Computed values

When the (11-20) facet of magnesium germanium nitride (P3m1) (8.0 Å thick layer) is calculated with PBE, the electron affinity is 4.2 eV.
We ran PBEsol on the (010) facet of Al2B3P5 (Cm) (6.8 Å thick layer) and found that its electron affinity is 4.8 eV.
We ran r2SCAN on the (11-20) facet of Cd3S2Te (P-3m1) (4.0 Å thick layer) and found that its electron affinity is 3.7 eV.
We ran r2SCAN on the (110) surface of CsCl-type CsI (Pm-3m) (6.6 Å film) and found that its electron affinity is 1.1 eV. Measurements on CsI (Pm-3m) find an electron affinity of 0.1 eV.
We ran PBE on the (100) facet of hafnia (P42/nmc) (3.6 Å thick layer) and found that its electron affinity is 2.2 eV. As measured, HfO2 (phase not stated) has an electron affinity of 2.7 eV.
When the (10-10) facet of Zn2SSe (P63mc) (3.4 Å thick layer) is calculated with HSE06@PBE, the electron affinity is 3.2 eV.
We ran r2SCAN on the (100) surface of rutile TiO2 (P42/mnm) (9.2 Å film) and found that its electron affinity is 5.3 eV. Experimentally, TiO2 (rutile, P42/mnm) has an electron affinity of 4 eV.
When the (10-11) facet of hexagonal-diamond germanium (P63/mmc) (H-passivated thin film, t = 10.9 Å) is calculated with PBE, the electron affinity is 3.8 eV.
We ran PBE on a sheet of Ge2SSe (under -1.2% of biaxial strain in its plane) and found that its electron affinity is 3.4 eV.
We ran PBE+D3(BJ) on a 2D slab of WSSe (C2/m) (2 ML) and found that its electron affinity is 3.8 eV.
We ran r²SCAN+rVV10 on a 2D slab of Hf3S5Te and found that its electron affinity is 4.9 eV.
When a 2D slab of InGaSeTe (R3m) (number of layers: 1) is calculated with revPBE+D3(BJ) (remark: doubtful), the electron affinity is 3.5 eV.